Computed values

r2SCAN gives Zn6Ba3Si4TeO20 (C2/m) an elastic constant (C44) of 53.2 GPa, an elastic constant (C55) of 54.2 GPa, an elastic constant (C66) of 40.8 GPa, an elastic constant (C15) of 6.7 GPa, an elastic constant (C25) of 3.9 GPa and an elastic constant (C35) of -4.1 GPa. r2SCAN gives CrLa2O2Se2 (P-1) an elastic constant (C11) of 139 GPa, an elastic constant (C12) of 39.9 GPa, an elastic constant (C13) of 52.1 GPa, an elastic constant (C22) of 169 GPa, an elastic constant (C23) of 54.1 GPa and an elastic constant (C33) of 107 GPa.